Calculations on monoclinic Mg<sub>2</sub>PbSe<sub>2</sub>S (space group C2/m, No. 12) with r²SCAN-L yield an energy relative to the composition-weighted average of Mg<sub>2</sub>PbS<sub>3</sub> and Mg<sub>2</sub>PbSe<sub>3</sub> in their P-3m1 forms of 5.887 meV per atom.